DFT results

Compound & Space group & Functional & Result \\
\hline
CaZn10In & Pmmm & DFT (r2SCAN) & ω$_p$ 6.37 eV; Fermi-surface rms average of v$_F$ 9.51 ×10⁵ m/s; ρλ 12.4 ×10⁻¹⁶ Ω m²; minimum plasma frequency 5.82 eV; ħω_p (max) 6.81 eV; best-axis ρλ 11.2 ×10⁻¹⁶ Ω m² \\
TiAsS & Immm & DFT (r2SCAN) & ω$_p$ 1.45 eV; Fermi-surface rms average of v$_F$ 3.10 ×10⁵ m/s; ρλ 83.4 ×10⁻¹⁶ Ω m²; minimum plasma frequency 0.71 eV; ħω_p (max) 2.20 eV; best-axis ρλ 39.1 ×10⁻¹⁶ Ω m² \\
Y2Rh2Al & C2/c & DFT (r2SCAN) & ω$_p$ 2.47 eV; Fermi-surface rms average of v$_F$ 3.14 ×10⁵ m/s; ρλ 27.9 ×10⁻¹⁶ Ω m²; minimum plasma frequency 1.77 eV; ħω_p (max) 2.98 eV; best-axis ρλ 20.0 ×10⁻¹⁶ Ω m² \\
Mg3IrSi3 & C2/m & DFT (r2SCAN) & ω$_p$ 4.01 eV; Fermi-surface rms average of v$_F$ 6.23 ×10⁵ m/s; ρλ 21.1 ×10⁻¹⁶ Ω m²; minimum plasma frequency 2.88 eV; ħω_p (max) 5.48 eV; best-axis ρλ 12.4 ×10⁻¹⁶ Ω m² \\
Ca$_2$Ni$_3$ & Cmce, orthorhombic & DFT (r2SCAN) & ω$_p$ 2.78 eV; Fermi-surface rms average of v$_F$ 3.29 ×10⁵ m/s; ρλ 22.5 ×10⁻¹⁶ Ω m²; minimum plasma frequency 1.99 eV; ħω_p (max) 3.50 eV; best-axis ρλ 15.2 ×10⁻¹⁶ Ω m² \\
Ta$_2$NbAu & Cmmm, orthorhombic & DFT (r2SCAN) & ω$_p$ 5.44 eV; Fermi-surface rms average of v$_F$ 5.36 ×10⁵ m/s; ρλ 9.68 ×10⁻¹⁶ Ω m²; minimum plasma frequency 4.21 eV; ħω_p (max) 6.30 eV; best-axis ρλ 6.68 ×10⁻¹⁶ Ω m² \\
FeIr$_2$Al$_4$ & R-3m, rhombohedral & DFT (r2SCAN) & ω$_p$ 4.62 eV; Fermi-surface rms average of v$_F$ 5.81 ×10⁵ m/s; ρλ 15.4 ×10⁻¹⁶ Ω m²; minimum plasma frequency 2.27 eV; ħω_p (max) 5.42 eV; best-axis ρλ 11.3 ×10⁻¹⁶ Ω m² \\
Sc$_3$Pd$_2$Ag$_4$ & C2/c, monoclinic & DFT (r2SCAN) & ω$_p$ 2.65 eV; Fermi-surface rms average of v$_F$ 3.06 ×10⁵ m/s; ρλ 24.1 ×10⁻¹⁶ Ω m²; minimum plasma frequency 2.39 eV; ħω_p (max) 2.80 eV; best-axis ρλ 20.6 ×10⁻¹⁶ Ω m² \\
CaCoSi$_2$ & Cmcm, orthorhombic & DFT (r2SCAN) & ω$_p$ 4.06 eV; Fermi-surface rms average of v$_F$ 5.53 ×10⁵ m/s; ρλ 17.3 ×10⁻¹⁶ Ω m²; minimum plasma frequency 3.31 eV; ħω_p (max) 4.93 eV; best-axis ρλ 12.7 ×10⁻¹⁶ Ω m² \\
ZnGa$_5$O$_8$ & F-43m, cubic & DFT (r2SCAN) & ω$_p$ 2.99 eV; Fermi-surface rms average of v$_F$ 6.62 ×10⁵ m/s; ρλ 37.5 ×10⁻¹⁶ Ω m² \\
ErAlGe & Cmcm, orthorhombic & DFT (r2SCAN) & ω$_p$ 4.28 eV; Fermi-surface rms average of v$_F$ 7.32 ×10⁵ m/s; ρλ 20.7 ×10⁻¹⁶ Ω m²; minimum plasma frequency 3.51 eV; ħω_p (max) 4.90 eV; best-axis ρλ 15.0 ×10⁻¹⁶ Ω m² \\
La2AgGa7 & P4mm & DFT (r2SCAN) & ω$_p$ 3.31 eV; Fermi-surface rms average of v$_F$ 5.81 ×10⁵ m/s; ρλ 28.7 ×10⁻¹⁶ Ω m²; minimum plasma frequency 2.17 eV; ħω_p (max) 3.75 eV; best-axis ρλ 23.4 ×10⁻¹⁶ Ω m² \\
Sc$_2$InS & R-3m, rhombohedral & DFT (r2SCAN) & ω$_p$ 3.69 eV; Fermi-surface rms average of v$_F$ 4.72 ×10⁵ m/s; ρλ 17.7 ×10⁻¹⁶ Ω m²; minimum plasma frequency 3.02 eV; ħω_p (max) 3.99 eV; best-axis ρλ 15.8 ×10⁻¹⁶ Ω m² \\
MgPdIn$_4$ & Cmcm, orthorhombic & DFT (r2SCAN) & ω$_p$ 4.92 eV; Fermi-surface rms average of v$_F$ 8.86 ×10⁵ m/s; ρλ 19.1 ×10⁻¹⁶ Ω m²; minimum plasma frequency 4.08 eV; ħω_p (max) 5.82 eV; best-axis ρλ 14.5 ×10⁻¹⁶ Ω m² \\
YSc$_5$Zn$_6$ & Immm, orthorhombic & DFT (r2SCAN) & ω$_p$ 3.85 eV; Fermi-surface rms average of v$_F$ 3.80 ×10⁵ m/s; ρλ 13.6 ×10⁻¹⁶ Ω m²; minimum plasma frequency 3.36 eV; ħω_p (max) 4.10 eV; best-axis ρλ 12.5 ×10⁻¹⁶ Ω m² \\
CaMg$_6$In$_4$ & P-6m2, hexagonal & DFT (r2SCAN) & ω$_p$ 4.31 eV; Fermi-surface rms average of v$_F$ 7.57 ×10⁵ m/s; ρλ 20.9 ×10⁻¹⁶ Ω m²; minimum plasma frequency 4.16 eV; ħω_p (max) 4.59 eV; best-axis ρλ 17.9 ×10⁻¹⁶ Ω m² \\
Ce$_2$Ir$_5$B$_2$ & R-3m, rhombohedral & DFT (r2SCAN) & ω$_p$ 1.71 eV; Fermi-surface rms average of v$_F$ 1.77 ×10⁵ m/s; ρλ 35.6 ×10⁻¹⁶ Ω m²; minimum plasma frequency 1.62 eV; ħω_p (max) 1.87 eV; best-axis ρλ 28.7 ×10⁻¹⁶ Ω m² \\
Ba8SrMg2 & C2/m & DFT (r2SCAN) & ω$_p$ 1.28 eV; Fermi-surface rms average of v$_F$ 1.85 ×10⁵ m/s; ρλ 60.0 ×10⁻¹⁶ Ω m²; minimum plasma frequency 1.19 eV; ħω_p (max) 1.36 eV; best-axis ρλ 53.7 ×10⁻¹⁶ Ω m² \\
La$_2$Pt$_3$CuZn$_4$ & P-4m2, tetragonal & DFT (r2SCAN) & ω$_p$ 4.44 eV; Fermi-surface rms average of v$_F$ 5.38 ×10⁵ m/s; ρλ 13.9 ×10⁻¹⁶ Ω m²; minimum plasma frequency 3.67 eV; ħω_p (max) 4.77 eV; best-axis ρλ 11.6 ×10⁻¹⁶ Ω m² \\
Nb$_2$VSi$_6$ & C222, orthorhombic & DFT (r2SCAN) & ω$_p$ 3.16 eV; Fermi-surface rms average of v$_F$ 3.68 ×10⁵ m/s; ρλ 19.9 ×10⁻¹⁶ Ω m²; minimum plasma frequency 2.75 eV; ħω_p (max) 3.75 eV; best-axis ρλ 19.1 ×10⁻¹⁶ Ω m² \\
NbTe$_4$ & P4/mcc, tetragonal & r2SCAN+rVV10 & ω$_p$ 2.36 eV; Fermi-surface rms average of v$_F$ 4.66 ×10⁵ m/s; ρλ 42.5 ×10⁻¹⁶ Ω m²; minimum plasma frequency 1.90 eV; ħω_p (max) 3.08 eV; best-axis ρλ 22.4 ×10⁻¹⁶ Ω m² \\
Mg$_2$IrAg & Fm-3m, cubic & DFT (r2SCAN) & ω$_p$ 6.39 eV; Fermi-surface rms average of v$_F$ 8.65 ×10⁵ m/s; ρλ 11.0 ×10⁻¹⁶ Ω m² \\
Ti$_4$AgZn$_5$ & P4/mmm, tetragonal & DFT (r2SCAN) & ω$_p$ 4.20 eV; Fermi-surface rms average of v$_F$ 4.92 ×10⁵ m/s; ρλ 14.5 ×10⁻¹⁶ Ω m²; minimum plasma frequency 2.07 eV; ħω_p (max) 4.92 eV; best-axis ρλ 10.6 ×10⁻¹⁶ Ω m² \\
CeRu4B4 & I41/acd & DFT (r2SCAN) & ω$_p$ 1.16 eV; Fermi-surface rms average of v$_F$ 2.08 ×10⁵ m/s; ρλ 91.1 ×10⁻¹⁶ Ω m²; minimum plasma frequency 1.04 eV; ħω_p (max) 1.38 eV; best-axis ρλ 81.8 ×10⁻¹⁶ Ω m² \\